Simulation summary

Ir(111), with a quarter layer of O in fcc hollows (2×2), surface O atom (bonded to Ir, and to W of the adsorbate; 0.8 Å above the adsorbate-free surface's top heavy atom) beside intact adsorbed WOCl4, coverage 0.98 per nm² / r2SCAN+rVV10 (remark: partly dissociated, with a bond stretched by over 18%; at best metastable, as a reacted form is lower; a bond of the surface opens) / bond distance R(O–Ir): 1.98 Å / substrate–adsorbate bond distance d(O–W): 1.80 Å